First-principles data

formula	symmetry	case	functional	remark	result
LiSrN	P4_2/mmc	-	r2SCAN+rVV10	-	crystallographic density Dx 3.37 g/cm3; energy above the convex hull of competing phases -16 meV atom⁻¹; atomisation energy per atom 3.43 eV/atom
YRuO3	Pnma	interstitial Cu	DFT-r2SCAN	may include the filling of a band	binding energy of a single interstitial Cu atom -3.68 eV
SnNbO4	Cm	substitutional Mn on the Nb site (Mn_Nb)	r2SCAN, against HSE06's band edges	-	donor level below the CBM 0.84 eV; defect acceptor level above the valence band edge 1.24 eV; energy separation between the deepest defect level and the nearest band edge 0.84 eV
Sc4BiS2	Cmcm	(1 3 0)-oriented surface	DFT-r2SCAN	-	γ_surf 0.73 J m⁻²
Ge3Sb2O9	P6_3/m	-	DFT-HSE06	-	calculated minimum direct energy gap 4.93 eV; bandgap calculated with spin–orbit coupling (SOC) 4.64 eV; crystallographic density Dx 4.55 g/cm3; energy above the convex hull of competing phases 0 meV atom⁻¹
SnSe3	P2_1/m	-	r2SCAN+rVV10	-	crystallographic density Dx 5.42 g/cm3; energy above the convex hull of competing phases 153 meV atom⁻¹; atomisation energy per atom 3.07 eV/atom; N(EF) 0.14 per eV per atom
Ba2ScSbO6	Fm-3m	-	r2SCAN+rVV10	-	elastic shear modulus 104 GPa; E 256 GPa
Y2MgIr2	P4/mbm	-	DFT-r2SCAN	-	magnetization M 0.00 μB per atom
thortveitite-type In2Si2O7	-	interstitial H atom (H_i)	the study of a defect (r2SCAN, against HSE06's band edges, with one trapped carrier's self-interaction removed)	-	ΔEf of the defect at midgap under optimal growth conditions for its formation 0.18 eV
Er3CuGeS7	P6_3	(10-10)-oriented surface	HSE06, as a correction to r2SCAN+rVV10	4f levels left out	ionization energy of the lowest-energy surface (HSE06) 6.31 eV; depth of the HSE06 conduction band minimum below the vacuum level 3.54 eV
Hf3Co2Zn3	Cmcm	(0 1 0)-oriented surface	DFT-r2SCAN	-	γ_surf 1.38 J m⁻²
AgCd2InSe2S2	Cm	-	r2SCAN+rVV10	-	crystallographic density Dx 5.29 g/cm3; energy above the convex hull of competing phases 47 meV atom⁻¹; atomisation energy per atom 3.11 eV/atom
Ce3PI3	I4_132	-	DFT-r2SCAN	the magnetic order is undecided	largest local moment 1.11 Bohr magnetons; magnetic polarization J 0.19 T; modulus of the electron spin polarization P(EF) 13 %; energy of the lowest non-ferromagnetic order relative to the ferromagnetic state 6 meV per magnetic atom
Ag2TeO3	P21/c	-	DFT-r2SCAN	-	magnetization M 0.00 μB per atom
Cu2CdGeTe2S2	C2	-	r2SCAN+rVV10	-	crystallographic density Dx 5.57 g/cm3; energy above the convex hull of competing phases 40 meV atom⁻¹; atomisation energy per atom 3.42 eV/atom
YFe2Si2	I4/mmm	(1 0 3)-oriented surface	DFT-r2SCAN	-	E_vac − EF 3.90 eV
BiAs	R3m	(01-12) surface	r2SCAN+rVV10	-	γ_surf 0.49 J m⁻²
CoIr8	I4/mmm	-	DFT-r2SCAN	-	enthalpy of formation 0.03 eV/atom
Al4C2SeS	Pc	-	DFT-HSE06	-	calculated VBM–CBM gap 3.36 eV
Mn3N	P6_322	(11-21)-oriented surface	DFT-r2SCAN	-	r2SCAN molecular adsorption energy of H2O -0.90 eV
Zr2CoP	P21/m	-	DFT-r2SCAN	-	bulk modulus B 149 GPa
Ta2S	P4/nmm	NSP calculation	r2SCAN+rVV10	-	enthalpy of formation -0.70 eV/atom
CsCdP	P6_3/mmc	-	DFT-r2SCAN	-	magnetization M 0.00 μB per atom
InAsTe3	R3m	-	r2SCAN+rVV10	-	calculated VBM–CBM gap 0.75 eV